Simulation summary

Calculations on HfV3Si8 [Amm2, orthorhombic] (-1.5% [001] uniaxial strain) with rSCAN yield a density of states N(E) averaged over approximately EF ± 0.4 eV of 0.480 states/eV per atom.
Calculations on IrAl5 [R-3c, rhombohedral] with SCAN yield a density of states N(E) averaged over approximately EF ± 0.4 eV of 0.392 states/eV per atom.
Calculations on delta-molybdenum mononitride [P63mc, hexagonal] (-2% [1-100] uniaxial strain) with r²SCAN (remark: doubtful: the cells may differ in a second way, such as a distortion that only some of them made, so their differences needn't come from the stated change) yield a density of states N(E) averaged over approximately EF ± 0.4 eV of 0.385 states/eV per atom, an energy difference ΔE with respect to the unstrained lattice of 3.656 meV atom⁻¹ and a uniaxial tensile stress (negative in compression) of -10.74 GPa.
With PBE+D3(BJ), we obtain for NbW3S7Se [P3m1, trigonal] (+2% [1-100] uniaxial strain) a density of states N(E) averaged over approximately EF ± 0.4 eV of 0.191 states/eV per atom, an energy difference ΔE with respect to the unstrained lattice of 4.407 meV atom⁻¹ and a uniaxial tensile stress (negative in compression) of 4.050 GPa.
Calculations on Hf3Nb5N8 [Fmm2, orthorhombic] (+3% (001) biaxial strain) with LDA (remark: doubtful: the average over energy may be far from the value at the Fermi level itself, and can even change the other way) yield a density of states N(E) averaged over approximately EF ± 0.4 eV of 0.337 states/eV per atom.
Calculations on CuVSeTe [Pmm2] with LDA yield a density of states N(E) averaged over approximately EF ± 0.4 eV of 0.963 states/eV per atom and a highest spin magnetic moment among all atomic sites of 0.001 μ_B.
Calculations on Mn3SnP [R-3m, rhombohedral] with r²SCAN yield a density of states N(E) averaged over approximately EF ± 0.4 eV of 0.451 states/eV per atom and a highest spin magnetic moment among all atomic sites of 3.130 μ_B.
Calculations on TiRuO4 [P21/c, monoclinic] ([001], [010] shear strain component = +1.12%) with GGA-PBEsol yield a density of states N(E) averaged over approximately EF ± 0.4 eV of 0.648 states/eV per atom, a spin polarization near the Fermi level of -12.51 %, a highest spin magnetic moment among all atomic sites of 0.336 μ_B, an energy difference ΔE with respect to the unstrained lattice of 0.472 meV atom⁻¹ and a tangential stress of 1.423 GPa.